Simulation summary

With HSE06 hybrid DFT, we obtain for an Al atom occupying a Si lattice site neighboring H in an interstitial position (Al_Si–H_i) in quartz (silicon dioxide) (P3_221, #154) (charge -1, spin 1/2, about C1 symmetry, nucleus: Si with 4 O at 1.57 to 1.63 Å, 3.52 Å from the atom with the most spin) (remark: this charge is never the stable one; the isotropic part lacks core polarization) a smallest-magnitude principal value of the ²⁹Si hyperfine tensor of -5.28 MHz, an intermediate-magnitude principal value of the ²⁹Si hyperfine tensor of -5.90 MHz and a ²⁹Si A-tensor eigenvalue of greatest magnitude of -7.74 MHz.
Calculations on W in an interstitial position (W_i) in 4H-silicon carbide (4H polytype, charge +1, spin 1/2, about C3v symmetry, nucleus: Si with 4 C at 1.88 to 1.89 Å, 3.67 Å from the atom with the most spin, mean of 3 alike) with HSE06 hybrid DFT (remark: the isotropic part lacks core polarization) yield a smallest-magnitude principal value of the ²⁹Si hyperfine tensor of -12.7 MHz, an intermediate-magnitude principal value of the ²⁹Si hyperfine tensor of -12.9 MHz and a ²⁹Si A-tensor eigenvalue of greatest magnitude of -16.4 MHz.